DFT results

crystal & space group & theory & result & lab value \\
\hline
BaAl2O4 & C2 & GGA-PBEsol & relative permittivity ε_r (electronic contribution, averaged over directions) 3.073; zero-frequency electronic refractive index (directional average) 1.753 & BaAl2O4 (P63): refractive index 1.683 (at 589 nm) \\
tetragonal LaCoNiAs2 & No. 119 & DFT-LDA & DOS within ~0.2 eV of E_F 0.953 states/eV per atom; spin polarization ratio near the Fermi energy -30.50 %; highest spin moment of any atom 0.319 Bohr magnetons & - \\
tetragonal Zn3S2Te & No. 119 & Stillinger-Weber (force field) & elastic modulus C44 26.62 GPa; Poisson's ratio (Voigt–Reuss–Hill average) 0.354; longitudinal wave velocity of the polycrystalline aggregate 5.229 km s⁻¹; speed of sound (shear waves, polycrystal) 2.484 km s⁻¹; Θ_D (elastic) 293.4 K & - \\
CdTe & - & DD-RSH-CAM & calculated smallest direct gap 1.563 eV & band gap 1.5 eV (zinc blende) \\